Computed values

r2SCAN+D3(BJ) predicts that orthorhombic CdGa$_2$S$_4$ [Ama2] (remark: doubtful: it includes the strain energy of another functional's geometry) has a formation energy of -0.85 eV/atom. EAM (force field) gives the (001) surface plane of orthorhombic AlW$_2$ [Fmmm] (13.1 Å film) a surface energy of 2.92 J/m2. PBEsol predicts that rhombohedral Pd$_6$Se$_5$Te [R32] has a density of states within about 0.4 eV of the Fermi level of 0.540 states/eV per atom and an energy of mixing from PdSe and PdTe in the P63/mmc structure of 8.260 meV/atom. PBE predicts that a substitutional O impurity at the P site in tetragonal Al$_2$AsP [P$\bar{4}$m2] (1 in 8) (remark: doubtful) has a substitution energy of -0.96 eV.